Calculated properties

Within HSE06-D3(BJ)//r2SCAN+rVV10, the reaction O-AlMe(OiPr)* + O3 → O-AlMe(OCMe2-OOOH)* (oxidant's insertion; following O-H* + AlMe2(OiPr) → O-AlMe(OiPr)* + CH4; the grafted Al is bonded to one O and one OH of the surface) on SiO2(101) surface (α-cristobalite) bearing 4.9 OH/nm² as single silanols (surface cell area 1.63 nm²) (remark: not checked against measurements) is found to have an adsorption energy of the reactant before it reacts (negative values mean binding) of -0.28 eV and a reaction energy for the lowest-energy site found, from separated reactants to product of -2.48 eV.

The reaction Ge2H6(g) + H* → GeH3* + GeH4(g) (exchange with a surface group; the molecule's Ge atom gives one of its own H atoms to the leaving group, and takes the surface's) at a surface Si atom on Si(001)-(2×1)-H surface with the in-plane lattice strained +1.5% from its unstrained value (surface cell area 2.44 nm²) was studied in rev-vdW-DF2//r2SCAN+rVV10 (remark: not checked against measurements), where its adsorption energy of the reactant before it reacts (negative values mean binding) equals -0.37 eV, its reaction energy after desorption of the gaseous product, relative to the separated reactants equals -0.17 eV, its ΔE_rxn from the separated reactants to the adsorbed products, prior to desorption equals -0.39 eV and its E_des (product) equals 0.22 eV.